GaAl4P5(11-20) slab (R3m), slab thickness = 7.8 Å / DFT-PBE / mean distance to the nearest neighbour: 2.348 Å / distance between the film's outermost nuclei: 6.266 Å / shortest distance between two atoms: 2.335 Å
In5GaSe6 (Cm), 2D form, 1L nanosheet / PBE+D3(BJ) / mean distance to the nearest neighbour: 2.612 Å / height between the outermost atoms: 5.476 Å / lattice constant a: 3.984 Å / lattice constant b: 20.70 Å
Cd2SbPS6 (Cm), 2D form, layer count 2 / PBE+D3(BJ) / mean distance to the nearest neighbour: 2.301 Å / height between the outermost atoms: 10.12 Å / mean spacing of the layers: 6.582 Å
PdAuSn8 (C222), (010) surface, 11.6 Å film / DFT-PBEsol / mean distance to the nearest neighbour: 2.770 Å / distance between the film's outermost nuclei: 8.597 Å / shortest distance between two atoms: 2.729 Å
nickel monosilicide, (010) thin film, ~8 Å thick, outermost Ni replaced by Pd / DFT-PBEsol / mean distance to the nearest neighbour: 2.323 Å / height between the outermost atoms: 6.706 Å / distance from a replaced site to the nearest atom of the rest of the film: 2.327 Å
FeNiB2 (Amm2), (010) surface, 8.6 Å film / DFT-PBEsol / mean distance to the nearest neighbour: 1.926 Å / distance between the film's outermost nuclei: 7.084 Å / shortest distance between two atoms: 1.747 Å
rutile GeO2 (P42/mnm), (001) surface, 5.8 Å film / DFT-PBEsol / mean distance to the nearest neighbour: 1.811 Å / distance between the film's outermost nuclei: 5.818 Å / shortest distance between two atoms: 1.811 Å
YTaGa6(1 0 0) slab (I4mm), slab thickness = 8.0 Å / DFT-PBE / mean distance to the nearest neighbour: 2.768 Å / distance between the film's outermost nuclei: 7.607 Å / shortest distance between two atoms: 2.654 Å
GeSi2N4(0 1 0) slab (P21/m), slab thickness = 5.9 Å / DFT-PBEsol / mean distance to the nearest neighbour: 1.692 Å / distance between the film's outermost nuclei: 4.953 Å / shortest distance between two atoms: 1.613 Å
monoclinic zirconium(IV) oxide(0 0 1) slab (P21/c), slab thickness = 7.8 Å / DFT (r2SCAN) / mean distance to the nearest neighbour: 2.003 Å / distance between the film's outermost nuclei: 7.226 Å / shortest distance between two atoms: 1.977 Å
HfSSe (P3m1), 2D form, 1L nanosheet / PBE+D3(BJ) / mean distance to the nearest neighbour: 2.589 Å / height between the outermost atoms: 3.042 Å / lattice constant a: 3.672 Å
GaAlN2 (P3m1), (11-20) surface, 7.9 Å film / DFT-PBE / mean distance to the nearest neighbour: 1.872 Å / distance between the film's outermost nuclei: 6.459 Å / shortest distance between two atoms: 1.803 Å